compound & symmetry & system & method & result & measured \\
\hline
tetragonal CaSc$_2$Ni & P4/mmm, no. 123 & - & MACE-MPA-0 (machine-learned potential) & G$_{Hill}$ 24.53 GPa; aggregate Young's modulus Y (VRH) 63.11 GPa; C11 102.6 GPa; C12 23.28 GPa; C13 29.01 GPa; C33 77.42 GPa & - \\
monoclinic RbKS$_5$ & Cm, no. 8 & - & MACE-MPA-0 (machine-learned potential) & G$_{Hill}$ 3.55 GPa; aggregate Young's modulus Y (VRH) 9.39 GPa; isotropic Poisson ratio (VRH) 0.322; polycrystalline longitudinal sound velocity 2.587 km/s; speed of sound (shear waves, polycrystal) 1.325 km/s; elastic Debye temperature θ$_D$ 137.2 K & - \\
tetragonal TiNbSb & I4mm, no. 107 & - & PET-OMat-S (machine-learned potential) & G$_{Hill}$ 68.83 GPa; aggregate Young's modulus Y (VRH) 176.0 GPa; C11 198.1 GPa; C12 104.5 GPa; C13 80.21 GPa; C33 270.8 GPa & - \\
C3H3FN2O3 & P21/m & - & rVV10 & G$_{Hill}$ 3.88 GPa; aggregate Young's modulus Y (VRH) 10.50 GPa; isotropic Poisson ratio (VRH) 0.353 & - \\
triclinic Ni$_4$Al$_5$ & P$\bar{1}$, no. 2 & - & MACE-MPA-0 (machine-learned potential) & G$_{Hill}$ 51.57 GPa; aggregate Young's modulus Y (VRH) 137.8 GPa; isotropic Poisson ratio (VRH) 0.336; polycrystalline longitudinal sound velocity 6.202 km/s; speed of sound (shear waves, polycrystal) 3.081 km/s; elastic Debye temperature θ$_D$ 442.9 K & - \\
Ru3Ag2Cu2 & I4mm & - & SevenNet-0 (machine-learned potential) & G$_{Hill}$ 28.69 GPa; aggregate Young's modulus Y (VRH) 81.10 GPa; C11 207.3 GPa; C12 132.6 GPa; C13 139.6 GPa; C33 171.7 GPa & - \\
orthorhombic Pd$_5$Ni$_7$ & Cmmm, no. 65 & on the lattice of Co5Ni7 & MACE-MPA-0 (machine-learned potential) & G$_{Hill}$ 118.4 GPa; aggregate Young's modulus Y (VRH) 326.1 GPa; isotropic Poisson ratio (VRH) 0.377; polycrystalline longitudinal sound velocity 7.099 km/s; speed of sound (shear waves, polycrystal) 3.153 km/s; elastic Debye temperature θ$_D$ 477.0 K & - \\
orthorhombic Ti$_3$TaCo$_4$Si$_4$ & Pmm2, no. 25 & - & MACE-MPA-0 (machine-learned potential) & G$_{Hill}$ 62.36 GPa; aggregate Young's modulus Y (VRH) 168.1 GPa; isotropic Poisson ratio (VRH) 0.348; polycrystalline longitudinal sound velocity 6.087 km/s; speed of sound (shear waves, polycrystal) 2.942 km/s; elastic Debye temperature θ$_D$ 419.6 K & - \\
tetragonal Ti$_3$Co$_5$ & P4/mmm, no. 123 & - & PET-OMat-S (machine-learned potential) & G$_{Hill}$ 65.90 GPa; aggregate Young's modulus Y (VRH) 173.4 GPa; C11 227.6 GPa; C12 139.5 GPa; C13 111.3 GPa; C33 231.3 GPa & - \\
orthorhombic CoPt & Amm2, no. 38 & - & EAM (force field) & G$_{Hill}$ 51.68 GPa; aggregate Young's modulus Y (VRH) 144.0 GPa; isotropic Poisson ratio (VRH) 0.393; polycrystalline longitudinal sound velocity 4.210 km/s; speed of sound (shear waves, polycrystal) 1.765 km/s; elastic Debye temperature θ$_D$ 254.6 K & CoPt (phase not stated): Young's modulus = 196.13 GPa (tempered after quenching, partly ordered) \\
rhombohedral VMn$_3$Se$_6$ & R$\bar{3}$, no. 148 & - & SevenNet-0 (machine-learned potential) & G$_{Hill}$ 26.72 GPa; aggregate Young's modulus Y (VRH) 66.96 GPa; C11 79.16 GPa; C12 23.95 GPa; C13 30.05 GPa; C33 80.58 GPa & - \\
rhombohedral Sb$_2$Se$_2$S & R3m, no. 160 & - & rev-vdW-DF2 & G$_{Hill}$ 23.84 GPa; aggregate Young's modulus Y (VRH) 59.08 GPa; C11 90.01 GPa; C12 26.78 GPa; C13 22.50 GPa & - \\
monoclinic TlSbF$_4$ & C2, no. 5 & - & r²SCAN & G$_{Hill}$ 7.26 GPa; aggregate Young's modulus Y (VRH) 19.30 GPa; polycrystalline longitudinal sound velocity 2.215 km/s & - \\
Sr4BaO5 & I4/m & - & GGA-PBEsol & G$_{Hill}$ 53.43 GPa; aggregate Young's modulus Y (VRH) 133.6 GPa; C11 166.6 GPa; C12 53.36 GPa; C13 48.48 GPa & - \\
PdAu5In2 & Pmm2 & - & MACE-MPA-0 (machine-learned potential) & G$_{Hill}$ 18.48 GPa; aggregate Young's modulus Y (VRH) 52.49 GPa; isotropic Poisson ratio (VRH) 0.420; polycrystalline longitudinal sound velocity 3.011 km/s; speed of sound (shear waves, polycrystal) 1.118 km/s; elastic Debye temperature θ$_D$ 142.8 K & - \\
trigonal InAl$_5$PAs$_5$ & P3m1, no. 156 & - & SevenNet-0 (machine-learned potential) & G$_{Hill}$ 30.61 GPa; aggregate Young's modulus Y (VRH) 79.57 GPa; C11 109.9 GPa; C12 49.08 GPa; C13 39.62 GPa; C33 119.3 GPa & - \\
monoclinic LiAgPbSe$_2$ & P2/c, no. 13 & - & PET-OMat-S (machine-learned potential) & G$_{Hill}$ 11.27 GPa; aggregate Young's modulus Y (VRH) 30.05 GPa; isotropic Poisson ratio (VRH) 0.333; polycrystalline longitudinal sound velocity 2.683 km/s; speed of sound (shear waves, polycrystal) 1.342 km/s; elastic Debye temperature θ$_D$ 152.3 K & - \\
Ti2ZnN & R-3m & - & PET-MAD-S 1.6 (machine-learned potential) & G$_{Hill}$ 91.10 GPa; aggregate Young's modulus Y (VRH) 225.1 GPa; C11 297.2 GPa; C12 64.05 GPa; C13 77.04 GPa; C33 249.0 GPa & - \\
trigonal Pt$_2$Co$_3$Si$_4$ & P3m1, no. 156 & - & PET-OMat-S (machine-learned potential) & G$_{Hill}$ 24.16 GPa; aggregate Young's modulus Y (VRH) 69.22 GPa; C11 200.1 GPa; C12 159.8 GPa; C13 156.7 GPa; C33 194.7 GPa & - \\
tetragonal Ir$_2$PtCu & P4/mmm, no. 123 & - & SevenNet-l3i5 (machine-learned potential) & G$_{Hill}$ 82.98 GPa; aggregate Young's modulus Y (VRH) 225.2 GPa; C11 461.2 GPa; C12 161.3 GPa; C13 231.4 GPa; C33 263.3 GPa & - \\
tetragonal TlPb$_2$F$_5$ & I4/mmm, no. 139 & on the lattice of CsPb2F5 & vdW-DF3-opt2 & G$_{Hill}$ 10.85 GPa; aggregate Young's modulus Y (VRH) 28.37 GPa; C11 87.38 GPa; C12 33.06 GPa; C13 4.30 GPa & - \\
monoclinic IrPd$_5$ & C2/m, no. 12 & - & PET-OMat-S (machine-learned potential) & G$_{Hill}$ 59.49 GPa; aggregate Young's modulus Y (VRH) 160.1 GPa; isotropic Poisson ratio (VRH) 0.345; polycrystalline longitudinal sound velocity 4.356 km/s; speed of sound (shear waves, polycrystal) 2.116 km/s; elastic Debye temperature θ$_D$ 286.5 K & - \\
triclinic C$_{26}$H$_{12}$F$_6$P$_2$S$_4$ & P$\bar{1}$, no. 2 & - & rVV10 & G$_{Hill}$ 4.78 GPa; aggregate Young's modulus Y (VRH) 12.87 GPa; isotropic Poisson ratio (VRH) 0.348; hole effective mass m$_h$* harmonically averaged over directions 3.083 m_0 & - \\
hexagonal GdSH & P$\bar{6}$m2, no. 187 & - & r²SCAN & G$_{Hill}$ 70.13 GPa; aggregate Young's modulus Y (VRH) 168.7 GPa; C11 199.4 GPa; C12 59.23 GPa; C13 32.47 GPa; C33 204.1 GPa & - \\
orthorhombic Cu$_2$InSn & Amm2, no. 38 & - & PET-OMat-S (machine-learned potential) & G$_{Hill}$ 26.64 GPa; aggregate Young's modulus Y (VRH) 70.97 GPa; ΔE (vs. Pmmn phase) 20.33 meV atom⁻¹; isotropic Poisson ratio (VRH) 0.332; polycrystalline longitudinal sound velocity 3.608 km/s; speed of sound (shear waves, polycrystal) 1.810 km/s & - \\
monoclinic Mo$_2$Ir$_3$Co$_3$ & Pm, no. 6 & - & PET-OMat-S (machine-learned potential) & G$_{Hill}$ 139.8 GPa; aggregate Young's modulus Y (VRH) 357.8 GPa; isotropic Poisson ratio (VRH) 0.279; polycrystalline longitudinal sound velocity 5.548 km/s; speed of sound (shear waves, polycrystal) 3.070 km/s; elastic Debye temperature θ$_D$ 430.6 K & - \\
rock-salt SnSe & Fm-3m & started as rocksalt & LDA & G$_{Hill}$ 36.45 GPa; aggregate Young's modulus Y (VRH) 90.85 GPa; isotropic Poisson ratio (VRH) 0.246; polycrystalline longitudinal sound velocity 4.111 km/s; speed of sound (shear waves, polycrystal) 2.385 km/s; elastic Debye temperature θ$_D$ 267.3 K & SnSe (Pnma): shear modulus = 9.7 GPa (ultrasonic pulse echo), Young's modulus = 26.4 GPa (ultrasonic pulse echo), longitudinal speed of sound = 2730 m/s, or 2.73 km/s (ultrasonic pulse echo), transverse speed of sound = 1250 m/s (ultrasonic pulse echo); SnSe (phase not stated): Debye temperature = 210 K (80 K); SnSe (α, Pnma): Poisson's ratio = 0.22 \\
WAu2Ni2 & C2/m & - & MACE-MPA-0 (machine-learned potential) & G$_{Hill}$ 62.55 GPa; aggregate Young's modulus Y (VRH) 170.8 GPa; isotropic Poisson ratio (VRH) 0.365; polycrystalline longitudinal sound velocity 4.313 km/s; speed of sound (shear waves, polycrystal) 1.988 km/s; elastic Debye temperature θ$_D$ 272.9 K & - \\
tetragonal La$_3$Ni$_2$N$_3$P$_2$ & I4/mmm, no. 139 & - & MACE-MPA-0 (machine-learned potential) & G$_{Hill}$ 68.55 GPa; aggregate Young's modulus Y (VRH) 172.1 GPa; C11 196.9 GPa; C12 59.13 GPa; C13 77.59 GPa; C33 240.4 GPa & - \\
cubic RhCo$_2$ & Fd$\bar{3}$m, no. 227 & - & MACE-MPA-0 (machine-learned potential) & G$_{Hill}$ 92.60 GPa; aggregate Young's modulus Y (VRH) 245.0 GPa; C11 332.2 GPa; C12 180.1 GPa; C44 105.6 GPa; isotropic Poisson ratio (VRH) 0.323 & - \\
rhombohedral PtNi$_2$Si$_4$ & R$\bar{3}$m, no. 166 & - & MACE-MPA-0 (machine-learned potential) & G$_{Hill}$ 60.92 GPa; aggregate Young's modulus Y (VRH) 163.0 GPa; C11 225.8 GPa; C12 153.1 GPa; C13 106.4 GPa; C33 330.5 GPa & - \\
rhombohedral Ti$_3$NiTe$_6$ & R$\bar{3}$, no. 148 & - & PET-OMat-S (machine-learned potential) & G$_{Hill}$ 30.79 GPa; aggregate Young's modulus Y (VRH) 77.16 GPa; C11 92.87 GPa; C12 33.00 GPa; C13 35.33 GPa; C33 76.96 GPa & - \\